Computed values

With r2SCAN, we obtain for ordered Ca2Sn0.5Ge0.5P2 (space group #8) (remark: doubtful: the cell and its end members may not have kept one structure) a formation energy referenced to the Cmc21 phases of Ca2GeP2 and Ca2SnP2 of 6.101 meV atom⁻¹.